Computed values

ordered Zr0.75Ti0.25O2 (space group I-42m, No. 121) | r2SCAN+rVV10 | ρ: 5.66 g cm⁻³ | energy above the convex hull of competing phases: 18 meV atom⁻¹ | cohesive energy: 7.48 eV atom⁻¹
SnNi5Se2 (space group I4/mmm, No. 139), gap: HSE06, wavelength: 193, period: 100, width: 30, height: 150 | PBEsol, with independent particles | film n at 193 nm: 1.81 | extinction coefficient κ of the film at a wavelength of 193 nm: 1.44